{"compound": "amorphous HfO2 with 6.7 F per nm²", "system": "surface Hf atom (bonded to 5 O and F, and to Cl of the adsorbate; 3.2 Å below the adsorbate-free surface's top heavy atom) beside reacted MoO2Cl2 (split into ClMoO2 (on Hf and O) and Cl (on Hf)), coverage 0.84 per nm²", "method": "r2SCAN ΔSCF on r2SCAN+rVV10 geometries", "remark": "its lab check passed, but had no case like this; one small patch, and a learned potential made the glass; the surface is metastable, as it has a lower form; its calibration, in a metal, may not carry over; other products may be lower; less sure for a transition metal in a compound", "Hf 4f7/2 binding energy (referenced to the vacuum level of the adsorbate-free surface, calibrated to one measured line) [eV]": 22.15}
{"compound": "reaction Ni(iPr-amd)* + H* → Ni* + HiPr-amd* on Si-terminated NiSi2(111)", "system": "HiPr-amd: N,N'-diisopropylacetamidine, iPr-amd: N,N'-diisopropylacetamidinate", "method": "RPBE//rev-vdW-DF2", "remark": "a much lower path may exist", "reaction barrier referenced to the separately adsorbed reactants [eV]": 1.74}
{"compound": "solution-phase exchange [Si(C2H3O2)(OH)4]⁻ + C2H4O2 ⇄ [Si(C2H3O2)2(OH)3]⁻ + H2O (solvent: water)", "system": "ligand, in any protonation state: acetate", "method": "PBE0-D3(BJ)/SMD//B3LYP-D4 with no outer waters", "remark": "not checked against measurements, and ωB97M-V/SMD's mean absolute error on binding constants is 8.1 log units", "log K at 25 °C": 1.5}
{"compound": "gaseous Zn(O2CH)2", "system": "name: bis(formato)zinc", "method": "ωB97M-V//ωB97X-D3(BJ)", "proportion of O 2p character in the vertically ionised molecular orbital [%]": 93, "proportion of Zn 3d character in the vertically ionised molecular orbital [%]": 5, "RMS radius of the orbital vacated by vertical ionization [Å]": 2.2}
{"compound": "TiSi2(001) (Strukturbericht C54, clean surface)", "system": "surface Ti atom (bonded to H and 8 Si, and to Si of the adsorbate; level with the adsorbate-free surface's top heavy atom) beside intact adsorbed trisilylamine, θ = 0.64 nm⁻²", "method": "PBEsol ΔSCF on r2SCAN+rVV10 geometries", "remark": "its lab check passed, but had no case like this; the thin slab distorts; the surface is metastable, as it has a lower form; at best metastable, as a reacted form is lower; a bond of the surface opens", "ΔBE(Ti 2p3/2) vs. the substrate peak [eV]": 0.43}
{"compound": "a free-standing (10-10) film of 6 cation layers cut from wurtzite (P63mc) AlN", "system": "bare", "method": "r2SCAN+rVV10", "remark": "this method missed its lab check", "(d_1,2 − d_bulk)/d_bulk for cation planes numbered from the surface (mean over both sides of the slab) [%]": -2.7, "(d_2,3 − d_bulk)/d_bulk for cation planes numbered from the surface (mean over both sides of the slab) [%]": -0.4, "(d_3,4 − d_bulk)/d_bulk for cation planes numbered from the surface (mean over both sides of the slab) [%]": -0.1}
{"compound": "aqueous [Ru(C2H3O2)(OH)(H2O)4]⁺", "system": "octahedral, doublet, ligand bound by 1 carboxyl O; ligand, in any protonation state: acetate", "method": "B3LYP-D4/C-PCM with no outer waters", "remark": "a structure keeps a stray imaginary mode", "O–H bond length of the H with the most positive partial charge [Å]": 0.973, "zero-point energy [kJ mol⁻¹]": 437.2, "ruthenium coordination number (CN)": 6}
{"compound": "gaseous tricarbonyl(nitrosyl)cobalt (Co(CO)3(NO))", "system": "O atom (bonded to N), isolated-molecule calculation", "method": "r2SCAN ΔSCF on r2SCAN+rVV10 geometries", "O 1s BE (vs. E_vac, one-point calibration to experiment) [eV]": 540.25, "oxygen 1s core-electron binding energy shift (ΔCEBE) from O bonded to 2 H in gaseous H2O [eV]": 0.35, "O 1s initial-state shift vs. O bound to 2 H in H2O(g) [eV]": 3.46, "final-state term of ΔBE(O 1s) vs. gas-phase H2O (reference O bonded to 2 H) [eV]": -3.11}